Simulation summary

formula  space group  method  electron density of states mass [m_e]  effective density of conduction states at 300 K [per cm³]  distance to the next conduction band [eV]  hole mass [m_e]  hole density of states mass [m_e]  effective density of valence states at 300 K [per cm³]
KLiGeCl4  P21/m  r2SCAN+rVV10  4.0  2e+20  0.00  2.0  2.5  1e+20